First-principles data

We ran r2SCAN on Al₅In₃PAs₇ (R3m, rhombohedral) and found that its lattice parameter a is 4.105 Å and its lattice constant c is 80.78 Å.
We ran r2SCAN on Co incorporated on the Fe sublattice in FeSbSe (P2₁/c, monoclinic) (1 out of 12) (remark: doubtful) and found that its lattice parameter a is 6.245 Å, its unit cell dimension b is 6.122 Å, its lattice constant c is 6.240 Å and its change in average atomic volume is 2.919 %.
We ran r2SCAN on BaZnIn₄ intermetallic (Cmcm, orthorhombic) and found that its lattice parameter a is 4.686 Å, its unit cell dimension b is 18.15 Å, its lattice constant c is 7.631 Å, its volumetric mass density is 6.774 g/cm^3, its mean nearest-neighbour distance is 3.010 Å and its closest atom–atom distance is 2.819 Å.
We ran r2SCAN on Si incorporated on the O sublattice (6-fold site) in A-lanthanum sesquioxide (1 out of 18) and found that its lattice parameter a is 3.970 Å, its lattice constant c is 6.292 Å, its doped-site bond distance d_avg, averaged over the 6 nearest neighbours is 2.969 Å and its change in average atomic volume is 4.875 %.